Ga7PAs2Sb4 (Cm, no. 8), Se substituting for As (site 2 of 2), 1/6 substitution by PBEsol → computed gap between filled and empty levels 0.000 eV
SrRuAlO6 (P312, no. 149), neutral vacancy on the O sublattice, calculated in a cell of 27 atoms by r2SCAN → computed gap between filled and empty levels 0.040 eV
c-BN, Co substituting for B, 6.25% Co substitution by HSE06 → computed gap between filled and empty levels 0.000 eV, net spin moment of the cell 2 μB, largest spin moment on one atom 1.914 μB
CdCN2 (R-3m, no. 166), Pt substituting for Cd, 1/16 substitution by vdW-DF → computed gap between filled and empty levels 0.681 eV
WMoS2Te2 (R3m), Bi substituting for S (next to 3 Mo), 1 in 8 by mBEEF (remark: doubtful: the moment doesn't fit the electron count, so bands are partly filled on this k-mesh) → computed gap between filled and empty levels 0.000 eV
Ca2ScAgTe4 (P2/m, no. 10), Cu substituting for Ca (site 2 of 2), 1/8 substitution by vdW-DF-C09 → computed gap between filled and empty levels 0.000 eV
InGa4Al3Sb8 (R3m), Pb substituting for Ga (site 4 of 4), 1 in 16 by r2SCAN+rVV10 → computed gap between filled and empty levels 0.000 eV
Sr3NiPbO6 (R-3c, no. 167), S substituting for O, 1/24 substitution by r2SCAN → computed gap between filled and empty levels 0.575 eV